DFT results

## ferroelectric o-phase (Pca21) HfO2 (001) layer between two grounded Hf (0001) contacts, 8 cation planes thick, hcp Hf strained to fit the film, abrupt single-domain model, polarization counted from cubic fluorite, planes counted from the interface that the polarization points away from
r²SCAN+rVV10 results
remark: not checked against measurements; the electrode is strained by up to 5.6%
mean cation Bader charge in cation plane 7: 2.65 e
mean cation Bader charge in cation plane 8: 2.03 e

## a shorted capacitor of polar (Pca21) Hf0.5Zr0.5O2 (001) between Ir(110) electrodes, 8 cation planes thick, ordered alloy, fcc Ir strained to fit the film, abrupt single-domain model, polarization counted from cubic fluorite, polarized from bottom to top, with one O vacancy in the outermost layer at the top interface, one per 79 Å², neutral cell, planes counted from the interface that the polarization points away from
r²SCAN+rVV10 results
remark: not checked against measurements
mean cation Bader charge in cation plane 7: 2.66 e
mean cation Bader charge in cation plane 8: 2.41 e

## wurtzite Al0.67Sc0.33N(0001) thin-film capacitor with its top and bottom Pt(111) electrodes shorted together, 8 cation planes thick, ordered alloy with zigzag chains of the rarer cation, at -1% biaxial strain, fcc Pt strained to fit the film, abrupt single-domain model, planes counted from the interface that the polarization points away from
r²SCAN+rVV10 results
remark: not checked against measurements
mean cation Bader charge in cation plane 7: 2.23 e
mean cation Bader charge in cation plane 8: 2.18 e

## metal-ferroelectric-metal stack of (001)-oriented Pca2_1 Hf0.5Zr0.5O2 and Si-terminated CoSi2(001) at zero bias, 8 cation planes thick, ordered alloy, fluorite-type CoSi2 strained to fit the film, abrupt single-domain model, polarization counted from cubic fluorite, with 1 O removed for each outermost cation at its top interface, polarized away from the top interface, planes counted from the interface that the polarization points away from
r²SCAN+rVV10 results
remark: not checked against measurements; the electrode is strained by up to 5.1%
mean cation Bader charge in cation plane 7: 2.66 e
mean cation Bader charge in cation plane 8: 2.30 e

## short-circuited Ir(001)/BaTiO3(001)/Ir(001) capacitor with a tetragonal P4mm film, 16 cation planes thick, ending in TiO2 below and BaO above, fcc Ir strained to fit the film, abrupt single-domain model, polarized away from the top interface, planes counted from the interface that the polarization points away from
r²SCAN+rVV10 results
remark: not checked against measurements
mean cation Bader charge in cation plane 7: 1.56 e
mean cation Bader charge in cation plane 8: 2.29 e
mean cation Bader charge in cation plane 9: 1.56 e
mean cation Bader charge in cation plane 10: 2.29 e
mean cation Bader charge in cation plane 11: 1.56 e
mean cation Bader charge in cation plane 12: 2.29 e

## CoAl(001)/PbTiO3(001)/CoAl(001) capacitor (P4mm film, Co-terminated electrodes) under short-circuit boundary conditions, tFE = 17 cation layers, PbO-terminated, CoAl (CsCl type) strained to the FE lattice, sharp interfaces, single domain, layer index starting at the interface at the tail of P
r²SCAN+rVV10 results
remark: not checked against measurements
mean cation Bader charge in cation plane 7: 1.43 e
mean cation Bader charge in cation plane 8: 2.30 e
mean cation Bader charge in cation plane 9: 1.43 e
mean cation Bader charge in cation plane 10: 2.30 e
mean cation Bader charge in cation plane 11: 1.43 e
mean cation Bader charge in cation plane 12: 2.30 e

## short-circuited Pt(001)/PbTiO3(001)/Pt(001) capacitor with a tetragonal P4mm film, 21 cation planes thick, ending in TiO2, fcc Pt strained to fit the film, abrupt single-domain model, planes counted from the interface that the polarization points away from
r²SCAN+rVV10 results
remark: not checked against measurements
mean cation Bader charge in cation plane 7: 2.29 e
mean cation Bader charge in cation plane 8: 1.43 e
mean cation Bader charge in cation plane 9: 2.29 e
mean cation Bader charge in cation plane 10: 1.43 e
mean cation Bader charge in cation plane 11: 2.29 e
mean cation Bader charge in cation plane 12: 1.43 e

## wurtzite Al0.67Sc0.33N(0001) thin-film capacitor with its top and bottom Al(111) electrodes shorted together, monodomain layer 16 cation planes thick, lower-fraction cation ordered into zigzag chains, abrupt junctions, fcc Al strained to be commensurate with the layer, plane index rising toward the interface P points to
r²SCAN+rVV10 results
remark: not checked against measurements; an electrode reconstructed
mean cation Bader charge in cation plane 7: 2.23 e
mean cation Bader charge in cation plane 8: 2.23 e
mean cation Bader charge in cation plane 9: 2.23 e
mean cation Bader charge in cation plane 10: 2.23 e
mean cation Bader charge in cation plane 11: 2.23 e
mean cation Bader charge in cation plane 12: 2.23 e

## short-circuited MoN/wz-GaN/MoN heterostructure (N-terminated electrodes, all layers (0001)-oriented), 8 cation layers thick, NiAs-type MoN strained to match the film, single domain with abrupt interfaces, layers numbered along the polarization direction
r²SCAN+rVV10 results
remark: not checked against measurements; an electrode reconstructed
mean cation Bader charge in cation plane 7: 1.62 e
mean cation Bader charge in cation plane 8: 1.68 e

## IrAl(001)/BaTiO3(001)/IrAl(001) capacitor (P4mm film, Ir-terminated electrodes) under short-circuit boundary conditions, tFE = 17 cation layers, TiO2-terminated, IrAl (CsCl type) strained to the FE lattice, sharp interfaces, single domain, layer index starting at the interface at the tail of P
r²SCAN+rVV10 results
remark: not checked against measurements; the electrode is strained by up to 6.2%
mean cation Bader charge in cation plane 7: 2.29 e
mean cation Bader charge in cation plane 8: 1.56 e
mean cation Bader charge in cation plane 9: 2.30 e
mean cation Bader charge in cation plane 10: 1.56 e
mean cation Bader charge in cation plane 11: 2.30 e
mean cation Bader charge in cation plane 12: 1.56 e

## ferroelectric o-phase (Pca21) Hf0.5Zr0.5O2 (001) layer between two grounded W (110) contacts, 8 cation planes thick, ordered alloy, bcc W strained to fit the film, abrupt single-domain model, polarization counted from cubic fluorite, with Y in place of all the outermost cations and 1/2 O removed for each outermost cation at its top interface, polarized away from the top interface, planes counted from the interface that the polarization points away from
r²SCAN+rVV10 results
remark: not checked against measurements
mean cation Bader charge in cation plane 7: 2.67 e
mean cation Bader charge in cation plane 8: 2.31 e

## tetragonal-phase (P4mm) BaTiO3(001) with RuO2-terminated SrRuO3(001) top and bottom contacts shorted together, 17 cation planes thick, ending in BaO, cubic perovskite SrRuO3 strained to fit the film, abrupt single-domain model, with Sr in place of all the outermost cations at its top interface, polarized away from the top interface, planes counted from the interface that the polarization points away from
r²SCAN+rVV10 results
remark: not checked against measurements
mean cation Bader charge in cation plane 7: 1.56 e
mean cation Bader charge in cation plane 8: 2.30 e
mean cation Bader charge in cation plane 9: 1.56 e
mean cation Bader charge in cation plane 10: 2.30 e
mean cation Bader charge in cation plane 11: 1.56 e
mean cation Bader charge in cation plane 12: 2.30 e